First-principles data

Crystal; Space group; Case; Method; Result
Ta4AlGe; P4/mcc; Nb substituting for Ta, 1 in 16; HSE06; electronic density of states near the Fermi level (within about 0.4 eV) 0.449 states/eV per atom
trigonal SrSn₂; P3̄m1; -; PBEsol; electronic density of states near the Fermi level (within about 0.4 eV) 0.120 states/eV per atom
tetragonal Ti₂TaSn; P4₂/mmc; neutral antisite titanium on the tantalum sublattice, 32 atoms per supercell; OFR2; electronic density of states near the Fermi level (within about 0.4 eV) 1.383 states/eV per atom
trigonal Zr₃Ti₃NiSb₂; P31m; neutral antisite nickel on the antimony sublattice, 27 atoms per supercell; r2SCAN; electronic density of states near the Fermi level (within about 0.4 eV) 1.000 states/eV per atom
Zr3TiTe8; C2/m; neutral Te vacancy (site 3 of 4), 24-atom cell; optB88-vdW; electronic density of states near the Fermi level (within about 0.4 eV) 0.530 states/eV per atom
C15 NbCo₂; -; lithium dopant on a niobium site, site fraction 1/8; PBEsol; "electronic density of states near the Fermi level (within about 0.4 eV) 1.418 states/eV per atom; electron spin polarization in an energy window around EF -3.69 %"
tetragonal TiV; P4/nmm; -; HSE03; electronic density of states near the Fermi level (within about 0.4 eV) 1.107 states/eV per atom
trigonal TaMo₃S₃Se₅; P3m1; neutral interstitial copper, 36 atoms per supercell; HSE06; electronic density of states near the Fermi level (within about 0.4 eV) 0.143 states/eV per atom
trigonal Hf₂TiSe₃Te₃; P3m1; neutral vacant tellurium site (site 1 of 3), 36 atoms per supercell; MS-PBEl; electronic density of states near the Fermi level (within about 0.4 eV) 0.340 states/eV per atom
AlNbCN; P3m1; neutral Al vacancy, 36-atom cell; HISS; electronic density of states near the Fermi level (within about 0.4 eV) 0.200 states/eV per atom
tetragonal Pt₈In₂P; P4/mmm; -; optB88-vdW; electronic density of states near the Fermi level (within about 0.4 eV) 0.471 states/eV per atom
monoclinic HfSeTe; Cm; -; rVV10; electronic density of states near the Fermi level (within about 0.4 eV) 0.226 states/eV per atom